Calculated properties

compound; symmetry; system; functional; remark; result; measured
Pt2Hf3Mg; Pmc21; (110) facet, 7.8 Å thick film; MS1; -; work function 3.53 eV; -
Y2Sc3In2N7; R3m; Lu substituting for Sc (site 3 of 3), 1 in 9; r²SCAN; -; substitution energy 0.11 eV; -
SrAu2AgZn2; P-3m1; (10-10) surface, 3.9 Å film; r2SCAN+SOC; doubtful; density of states within about 0.2 eV of the Fermi level 0.216 states/eV per atom; -
LaNi2Zn5; -; (010) film, about 7 Å thick (on the ordered crystal's own axes); PBEsol; -; work function 3.96 eV; -
InGaZnO4; R3m; -; r²SCAN; -; calculated band gap 1.72 eV; InGaZnO4 (R-3m): band gap = 3.5 eV (single crystal)
Pd2Pt3Te; C2/m; -; optB88-vdW; doubtful: it includes the strain energy of another functional's geometry; formation energy -0.04 eV/atom; -
SnSi8C; Cm; neutral Si vacancy defect (site 1 of 8), 30-atom supercell, elemental reference states; PBEsol; doubtful: a reported test of magnetic order or of stability may not show what is said of it; formation energy 1.01 eV; -
Ge2SeTe; Pmc21; sheet, 3 layers; LDA; doubtful: the cells may differ in a second way, such as a distortion that only some of them made, so their differences needn't come from the stated change; electron affinity 3.85 eV; -